Calculated properties

With r2SCAN on r2SCAN+rVV10 geometries, we obtain for a surface Ge atom (bonded to 3 Ge, and to Zn of the adsorbate; 0.1 Å above the adsorbate-free surface's top heavy atom) beside the adsorbed product of the step Ge-H* + ZnEt2 → Ge-ZnEt* + C2H6 on H-covered Ge(100)-p(2×1) with all dimers doubly occupied (one H per dimer Ge) (coverage 0.78 per nm²) (remark: the product may have lower forms) a ground-state Bader charge of Ge of -0.12 e and a Bader atomic charge q(Ge) in the core-hole final state, hole charge counted of -0.45 e.